DFT results

[PBEsol] Ir65Ti35 in the amorphous state, prepared by the melt-quenching technique (remark: a learned potential made the glass): typical Ti–Ti nearest-neighbor distance = 2.95 Å, typical Ti-to-nearest-Ir distance = 2.51 Å, typical Ir–Ir nearest-neighbor distance = 2.60 Å